amorphous SiO2 with an OH coverage of 4.1 nm⁻², etch step (*O)3Si(OH) + HCl(g) → (*O)2SiCl(OH) + *OH (HCl breaking the Si-O back bond), Si site with initial Si–O bond lengths of 1.59, 1.61, 1.64 and 1.65 Å, cell area 1.45 nm²
functional: r²SCAN+rVV10
remark: not checked against measurements; one patch of a glass that a learned potential made; one site of one small amorphous model; the surface is metastable, as it has a lower form
reactant adsorption energy before reaction (negative means binding): -0.52 eV
reaction energy relative to the separated reactants: 0.50 eV
lowest reaction energy found among the sites, separated reactants to product: -0.68 eV

H-covered Si(001)-(2×1) with rebonded SB step edges, apart from the reacting sites, reaction H2O(g) → OH* + H* (dissociative adsorption) at the two atoms of the upper terrace's last dimer (bare Si and bare Si), surface supercell of 4.73 nm²
functional: HSE06-D3(BJ)//r²SCAN+rVV10
remark: not checked against measurements
reactant adsorption energy (negative if bound): -0.62 eV
reaction energy from separated reactants to product: -2.56 eV

H-covered Si(001)-(2×1) with rebonded SB step edges, apart from the reacting sites, reaction Ge2H6(g) → GeH3* + GeH3* (dissociative adsorption; GeH3 goes to the Ge atom and GeH3 to the Si atom) at two neighbouring rebonded atoms at a step's foot (bare Si and bare Ge), surface supercell of 4.73 nm²
functional: RPBE//r²SCAN+rVV10
remark: not checked against measurements
reactant adsorption energy (negative if bound): -0.08 eV
energy of the product at the best site found, relative to the separated reactants: -1.85 eV

β-Si3N4(0001) surface with 6.0 F atoms and 6.0 NH groups per nm², etch step (*N)2SiF2 + HF(g) → (*N)SiF3 + *NH (HF breaking the Si-N back bond; once the site has reacted with 1 HF; the site also has a dative bond to *NH2), in-plane cell area of 1.50 nm²
functional: HSE06-D3(BJ)//r²SCAN+rVV10 with a CCSD(T) cluster correction
remark: not checked against measurements; a lower adsorbed state, with the proton already passed, may exist
E_ads of the reactant (negative if bound): -0.29 eV

amorphous Al2O3 with an OH coverage of 7.2 nm⁻², etch step HF(g) → F (on 1 Al) + H (on 1 O) (HF splitting its H-F bond, starting over Al and O), cell area 1.11 nm²
functional: r²SCAN+rVV10
remark: not checked against measurements; one patch of a glass that a learned potential made; the surface is metastable, as it has a lower form
reactant adsorption energy before reaction (negative means binding): -0.99 eV
reaction energy relative to the separated reactants: -1.06 eV
E_product − E_reactants for the same dissociation (reactants separated, product the lowest in energy found and possibly bonded otherwise than written): -1.33 eV

clean TiN(100), reaction SiH(NMe2)3 → SiH(NMe2)2* + NMe2* (dissociative adsorption), surface supercell of 1.16 nm²
functional: rev-vdW-DF2//r²SCAN+rVV10
remark: not checked against measurements; its electronic state is in doubt
reactant adsorption energy (negative if bound): -1.05 eV
reaction energy from separated reactants to product: -0.89 eV
energy of the product at the best site found, relative to the separated reactants: -1.16 eV

(100) surface of β-ZrF4, ligand transfer F* + AlCl(CH3)2 → CH3* + AlFCl(CH3), which hands CH3 to a top Zr atom (originally bonded to 6 F), cell area 1.54 nm²
functional: HSE06-D3(BJ)//r²SCAN+rVV10
remark: not checked against measurements
reactant adsorption energy before reaction (negative means binding): -1.74 eV
E_rxn, isolated reactants to isolated products: 0.39 eV
ΔE from separated reactants to adsorbed products, prior to desorption: -1.42 eV
E_des(product): 1.81 eV

hydroxylated (-111) surface of monoclinic HfO2, bearing 2.3 terminal and 2.3 bridging OH groups per square nanometre, reaction O-H* + Ta(NMe2)5 → O-Ta(NMe2)4* + HNMe2 (first ligand exchange), surface supercell of 1.31 nm²
functional: HSE06-D3(BJ)//r²SCAN+rVV10
remark: not checked against measurements
reactant adsorption energy (negative if bound): -1.71 eV
energy of reaction between isolated reactants and isolated products: -1.37 eV
reaction energy from separated reactants to separated products, best site found: -2.57 eV
energy of the adsorbed products relative to the separated reactants, before desorption: -2.18 eV
energy required to desorb the gaseous product: 0.81 eV

Ge(110), with one H on each top Ge atom, etch step (*Ge)(*GeH)2GeH + HCl(g) → (*Ge)(*GeH)2GeCl + H2(g) (HCl replacing H), 1.36 nm² cell
functional: HSE06-D3(BJ)//r²SCAN+rVV10
remark: not checked against measurements
E_ads of the reactant (negative if bound): -0.18 eV
E(separated products) − E(separated reactants): -0.69 eV

otherwise hydrogen-terminated 4H-SiC(000-1) surface, reaction H(g) + F* → HF(g) (abstraction by a radical) at a surface C atom, hydrogen attached to an adjacent carbon atom, in-plane cell area 0.98 nm²
functional: RPBE//r²SCAN+rVV10
remark: not checked against measurements
E_ads before reaction (negative = bound): 0.06 eV
E(separated products) − E(separated reactants): -1.76 eV
reaction energy ΔE_r before product desorption, referenced to the separated reactants: -2.04 eV
ΔE_des (gaseous product): 0.27 eV

pristine tetragonal SrTiO3(001) with SrO termination, etch step CH2F2(g) → CH2F (on 1 O and 1 Sr) + F (on 2 Sr) (CH2F2 breaking its C-F bond), cell area 1.21 nm²
functional: rev-vdW-DF2//r²SCAN+rVV10
remark: not checked against measurements
reactant adsorption energy before reaction (negative means binding): -0.47 eV
reaction energy relative to the separated reactants: -2.27 eV

hydroxylated monoclinic ZrO2(-111) surface with a bridging OH density of 4.5 nm⁻², reaction O-H* + TiCl4 → O-TiCl3* + HCl (first ligand exchange), surface supercell of 1.33 nm²
functional: ωB97M-V//r²SCAN+rVV10
remark: not checked against measurements
reactant adsorption energy (negative if bound): -3.03 eV
energy of reaction between isolated reactants and isolated products: -2.17 eV
energy of the adsorbed products relative to the separated reactants, before desorption: -2.56 eV
energy required to desorb the gaseous product: 0.39 eV

fluorinated wurtzite ZnO(10-10), with 11.9 F per nm², ligand transfer F* + Al(CH3)3 → CH3* + AlF(CH3)2, which hands CH3 to a top Zn atom (originally bonded to 4 F and 1 O), 1.34 nm² cell
functional: RPBE//r²SCAN+rVV10
remark: not checked against measurements; the surface is metastable, as it has a lower form
reactant adsorption energy before reaction (negative means binding): 0.04 eV
E_rxn, isolated reactants to isolated products: -0.36 eV
ΔE from separated reactants to adsorbed products, prior to desorption: -0.73 eV
E_des(product): 0.37 eV
ΔE (separated reactants → separated products, most stable surface structure found): -0.80 eV

Si(001)-(2×1) with spectator H adatoms and a single Sn atom buried directly below the reaction site, reaction SiH2Cl2(g) → SiH2Cl* + Cl* (dissociative adsorption) at the two atoms of one dimer (bare Si and bare Si), surface supercell of 2.36 nm²
functional: r²SCAN+rVV10
remark: not checked against measurements
reactant adsorption energy (negative if bound): -0.39 eV
reaction energy from separated reactants to product: -2.35 eV